{"compound": "clean Si(100) p(2×2) with asymmetric dimers", "system": "etch step (*Si)2(*SiF)SiF → (*Si)2SiF2 + *Si (F moving from its neighbour; once the site has reacted with 1 F2), 1.18 nm² surface cell", "method": "r2SCAN+rVV10", "length of the new Si-F bond in the product [Å]": 1.60}